First-principles data

compound & symmetry & case & theory & mean in-plane tensile surface stress [N/m] \\
\hline
orthorhombic Fe$_5$Co (010) surface & Cmmm & outermost layer 2 Fe, subsurface FeCo & r²SCAN & 1.9 \\
UTe4Br5 & P-1 & (010) surface, ending in Br over Br, Br and Br & r²SCAN+rVV10 & 0.2 \\
trigonal lutetium trihydride (10-10) surface & - & outermost layer H, subsurface LuH$_2$ & r²SCAN & 0.2 \\
YFe2B2 & I4/mmm & (101) surface, ending in half a plane of Y over Fe & r²SCAN & 0.0 \\
tetragonal Ag$_3$AsSe$_4$ (001) surface & I-42m & outermost layer a half-occupied layer of Ag, subsurface 2 Se & r²SCAN+rVV10 & 0.5 \\
monoclinic Sr$_2$Cu$_2$ZrSe$_5$ (31-1) surface & C2/m & outermost layer Cu, subsurface SrSe & r²SCAN & 0.6 \\
CaNb2O6 & C2/m & (001) surface, ending in half a plane of Ca over O & r²SCAN & -0.9 \\
monoclinic Tl$_2$PbGeS$_4$ (100) surface & P2$_1$/c & outermost layer Tl, subsurface S & r²SCAN+rVV10 & 0.2 \\
rhombohedral MgIr$_3$Si$_7$ (0001) surface & R-3c & outermost layer a half-occupied layer of Mg, subsurface 3 Si & r²SCAN & 0.4 \\
orthorhombic Zr$_3$Cu$_4$Si$_4$ (121) surface & Immm & outermost layer Cu, subsurface Si & r²SCAN & 2.0 \\
TlSe-type In$_{0.5}$Ga$_{0.5}$Se (211) surface & I4/mcm & outermost layer InGa, subsurface Se & r²SCAN+rVV10 & -0.1 \\
trigonal La$_3$P$_2$Te (10-10) surface & P-3m1 & outermost layer La (out of LaP), subsurface P (out of LaP) and LaTe & r²SCAN+rVV10 & 0.4 \\
Sc4Pd2CuGa & R-3m & (11-20) surface, ending in Sc4Pd2CuGa over Sc4Pd2CuGa & r²SCAN & 1.7 \\
α-uranyl hydroxide (010) surface & - & outermost layer OH, subsurface O & r²SCAN+rVV10 & -0.7 \\
rhombohedral NaGdSe$_2$ (0001) surface & R-3m & outermost layer a half-occupied layer of Na, subsurface Se & r²SCAN+rVV10 & -0.4 \\
trigonal CsAu$_3$Se$_2$ (0001) surface & P-3m1 & outermost layer a half-occupied layer of Cs, subsurface Se & r²SCAN+rVV10 & 0.1 \\